First-principles data

DFT-PBEsol predicts that the band of the Hf-O stretch of OH bonded to Hf and Zr (one mode per cell) at the reacting site after the step Zr-O-H* + HfCl4 → Zr-O-HfCl3* + HCl (earlier: ZrCl4 binds at O-H and loses Cl as HCl, then H2O replaces the grafted group's Cl with OH, releasing HCl (three times)) on α-cristobalite SiO$_2$(101) surface with 4.9 single silanol groups per nm² (1.6 nm² cell) (remark: the product may have lower forms) has an average length of the stretching bonds of 2.159 Å.